DFT results

O vacancy with added N near the amorphous Al2O3/amorphous InGaZnO4 interface, a-Al2O3 side of interface 1, d = 0.6 Å by r2SCAN (remark: one site in one model; a metastable level in HSE06; the passivant doesn't stay bonded at the defect; includes a wider rearrangement of the stack; an unsure charge correction; its depth differs with its charge; the same calculation in HSE06 missed its lab check) -> Fermi level above the amorphous InGaZnO4 VBM at which charge states +5 and +4 have equal formation energy 0.86 eV
interstitial O near the interface of amorphous SiO2 on amorphous InGaZnO4, 5.7 Å into the amorphous InGaZnO4 from interface 1, bonded to 1 In + 1 O + 1 Zn at charge +2, bonded to 2 Ga + 1 In + 1 Zn at charge -2 by HSE06 (remark: one site in one model; the glass itself may hold the carrier; includes a wider rearrangement of the stack; the defect moves or rebonds away from this site; not converged with the cell's size; its depth differs with its charge; this method missed its lab check) -> Fermi level above the amorphous InGaZnO4 VBM at which charge states 0 and -2 have equal formation energy 1.94 eV, trap depth below the conduction band of amorphous InGaZnO4, 0/-2 transition 0.68 eV, Fermi level above the amorphous SiO2 VBM at which charge states 0 and -2 have equal formation energy 3.12 eV, trap depth below the conduction band of amorphous SiO2, 0/-2 transition 4.35 eV